{"formula": "Bi2Sb2S3", "sg": "R-3m", "xc": "r²SCAN+rVV10", "cell volume per atom [Å3/atom]": 27.7}